Calculated properties

In₂Ba₃O₆ (I4/mmm, No. 139) by HSE06 → net magnetization 0.00 Bohr magnetons per atom
Li₅NCl₂ (R3̄m, No. 166) by r2SCAN → net magnetization 0.00 Bohr magnetons per atom
PbBi2S4 (R-3m) by r2SCAN → high-frequency dielectric constant 12.21
In₁₃N₃ (R3m, No. 160) by r2SCAN+rVV10 → net magnetization 0.00 Bohr magnetons per atom
Be₃Rh (I4/mmm, No. 139) by r2SCAN → ΔH_f -0.45 eV atom⁻¹
PtPdSe₂ (Pmmm, No. 47) by r2SCAN → ΔH_f -0.37 eV atom⁻¹
SnPb₆ (R3̄m, No. 166) by isotropic Eliashberg theory in PBEsol → T_c (isotropic Migdal–Eliashberg) 5.0 K
RaC₄O₄ (I4₁/a, No. 88) by PBE0 → E_g (PBE0) 4.84 eV